r2SCAN gives orthorhombic DyZn2 (101) (space group Imma) (terminated by 2 Zn, with Dy beneath) an azimuthally averaged tensile surface stress of 0.8 N/m.

r2SCAN gives orthorhombic GdCoSi2 (110) (space group Cmcm) (Gd-terminated, with Si beneath) an azimuthally averaged tensile surface stress of 0.8 N/m.

r2SCAN gives orthorhombic KY2CuS4 (100) (space group Cmcm) (KY2CuS4-terminated, with KY2CuS4 beneath) an azimuthally averaged tensile surface stress of 0.3 N/m.

r2SCAN+rVV10 predicts that monoclinic SnSbSe3 (10-1) (space group P21/m) (Se-terminated, with Sb, Se, Se, Sn and Se beneath) has an azimuthally averaged tensile surface stress of 0.3 N/m.

r2SCAN predicts that trigonal AgIrSbO6 (10-12) (space group P-31c) (terminated by 2 O, with 2 O and IrSb beneath) has an azimuthally averaged tensile surface stress of 0.0 N/m.

r2SCAN+rVV10 predicts that the (001) face of orthorhombic Sc2Te3 (scandium(III) telluride) (space group Fddd) (ScTe2-terminated, with Sc2Te2 beneath) has an azimuthally averaged tensile surface stress of 0.1 N/m.

r2SCAN+rVV10 gives monoclinic NbS2Cl2 (110) (space group C2/m) (Cl-terminated, with S beneath) an azimuthally averaged tensile surface stress of 0.0 N/m.

r2SCAN gives cubic Li3Pd (100) (space group Fm-3m) (terminated by half a layer of Li, with LiPd beneath) an azimuthally averaged tensile surface stress of 1.4 N/m.

r2SCAN gives Pt2Mo-type VNi2 (110) (VNi2-terminated, with VNi2 beneath) an azimuthally averaged tensile surface stress of 3.0 N/m.

r2SCAN gives the (100) surface of Ag4CuF5 (space group I4/m) (ending in F over Ag) an azimuthally averaged tensile surface stress of 0.9 N/m.

r2SCAN gives the (100) surface of PtSnTe (space group Pca21) (ending in SnTe over 2 Pt) an azimuthally averaged tensile surface stress of -0.7 N/m.

r2SCAN predicts that hexagonal MgCr6P4 (11-20) (space group P-6m2) (P-terminated, with 2 Cr beneath) has an azimuthally averaged tensile surface stress of 0.3 N/m.

r2SCAN+rVV10 predicts that the (010) face of orthorhombic In4Se3 (tetraindium triselenide) (space group Pnnm) (InSe-terminated, with In and Se beneath) has an azimuthally averaged tensile surface stress of 0.3 N/m.

r2SCAN gives monoclinic SrAu2Al3 (010) (space group C2/m) (SrAu2Al3-terminated, with SrAu2Al3 beneath) an azimuthally averaged tensile surface stress of 1.4 N/m.

r2SCAN+rVV10 predicts that triclinic Ti2Se9 (10-1) (space group P-1) (Se-terminated, with Se and Se beneath) has an azimuthally averaged tensile surface stress of 0.1 N/m.

r2SCAN gives the (0001) surface of SnVO2 (space group R-3m) (ending in half a plane of Sn over O) an azimuthally averaged tensile surface stress of 1.7 N/m.

r2SCAN+rVV10 gives the (001) surface of Tl3BiCl6 (space group P42/m) (ending in 2 Cl over Tl3BiCl2) an azimuthally averaged tensile surface stress of -0.1 N/m.

r2SCAN predicts that the (101) surface of MnIr4 (space group I4/m) (ending in half a plane of Mn over Ir) has an azimuthally averaged tensile surface stress of 1.7 N/m.

r2SCAN+rVV10 predicts that monoclinic Ga2Se5 (10-1) (space group C2/m) (terminated by half a layer of Se, with Se and Se beneath) has an azimuthally averaged tensile surface stress of 0.0 N/m.

r2SCAN predicts that monoclinic Ce4Tm11S22 (001) (space group C2/m) (S-terminated, with S beneath) has an azimuthally averaged tensile surface stress of 1.3 N/m.

r2SCAN predicts that the (101) surface of SmPdAl (space group Pnma) (ending in Sm over Pd) has an azimuthally averaged tensile surface stress of 1.8 N/m.

r2SCAN+rVV10 predicts that tetragonal Cu2InAlTe4 (001) (space group I-42m) (terminated by half a layer of Cu, with 2 Te beneath) has an azimuthally averaged tensile surface stress of 0.1 N/m.

r2SCAN gives tetragonal Sm2BiO2 (001) (space group I4/mmm) (terminated by half a layer of Bi, with Sm beneath) an azimuthally averaged tensile surface stress of -0.3 N/m.

r2SCAN gives the (11-20) face of trigonal ZnS (zinc sulfide) (space group P3m1) (ZnS-terminated, with ZnS beneath) an azimuthally averaged tensile surface stress of 0.2 N/m.